DFT results

crystal, symmetry, system, functional, remark, result
trigonal Nb3CP2, P-3m1, -, DFT-PBEsol, -, theoretical density 6.860 g/cm3; ⟨dNN⟩ 2.363 angstrom; lattice parameter a 3.290 angstrom; lattice constant c 9.109 angstrom; mean bond length between the P site and its 6 nearest neighbours 2.560 angstrom
tetragonal ordered Ga0.6Al0.4N, I-4m2, under uniaxial strain of +1% in the [100] direction, DFT-PBE, -, volume 11 Å³ per atom
orthorhombic Ca2CrPO6, Cmc21, -, PBE+U, -, maximum local spin moment 2.890 Bohr magnetons
Ti2TaNi2PdGe3, Amm2, -, DFT-PBEsol, "doubtful: the average over energy may be far from the value at the Fermi level itself, and can even change the other way", electronic density of states near the Fermi level (within about 0.2 eV) 0.529 states/eV per atom